First-principles data

| Formula | Space group | Case | Method | Remark | Result |
|---|---|---|---|---|---|
| Pb4SSeTe2 | C2/m | +0.75% uniaxial strain along [100] | DFT-LDA | - | elastic strain energy 0.233 meV per atom; applied uniaxial stress (σ > 0 for tension) 0.357 GPa |
| Al1 Ga1 Se8 V2 | C2 | biaxially strained by +0.75% in the (001) plane | r2SCAN+D3(BJ)-ATM | doubtful: it includes the strain energy of another functional's geometry | elastic strain energy -1.052 meV per atom |